Simulation summary

At the transition-state theory on r2SCAN+rVV10 level, the reaction O-H* + O-Al(OH)2* → (O)2Al(OH)* + H2O (condensation; following O-H* + AlMe3 → O-AlMe2* + CH4 and then O-AlMe2* + H2O → O-AlMe(OH)* + CH4 and then O-AlMe(OH)* + H2O → O-Al(OH)2* + CH4; the grafted Al is bonded to one O and one OH of the surface) on amorphous SiO2 surface with 4.1 OH groups per square nanometer (1.45 nm² supercell) (remark: not checked against measurements; one patch of a glass that a learned potential made; the products lie above the transition state) shows a common logarithm of the barrier-crossing rate coefficient in s⁻¹ at 100 °C of 5.5, a common logarithm of the barrier-crossing rate coefficient in s⁻¹ at 200 °C of 7.0, a common logarithm of the barrier-crossing rate coefficient in s⁻¹ at 300 °C of 7.9 and a common logarithm of the barrier-crossing rate coefficient in s⁻¹ at 400 °C of 8.6.